Computed values

According to r²SCAN+rVV10, triclinic C16H12Ag2N8 (No. 2) has an electrons per atom (filled shells, Ag 4d) of 9.8, a band centre from the valence band top (filled shells, Ag 4d) of -1.79 eV, an electrons per atom (filled shells, C 2p) of 2.7, a band centre from the valence band top (filled shells, C 2p) of -5.57 eV, an electrons per atom (filled shells, N 2p) of 3.6 and a band centre from the valence band top (filled shells, N 2p) of -4.26 eV.

According to r²SCAN+rVV10, triclinic SbOF3 (No. 2) has an electrons per atom (filled shells, F 2p) of 5.5 and a band centre from the valence band top (filled shells, F 2p) of -2.56 eV.

At the r²SCAN+rVV10 level, C7H5Br2NO2 (P-1) shows an electron density of states mass of 14 m_e, an effective density of conduction states at 300 K of 1.3e+21 per cm³, a distance to the next conduction band of 0.00 eV, a hole mass of 3.6 m_e, a hole density of states mass of 3.3 m_e and an effective density of valence states at 300 K of 1.5e+20 per cm³.

According to DFT (r2SCAN), Zr12In3Sb (Pmmm) has a volume of 22.4 Å³ per atom.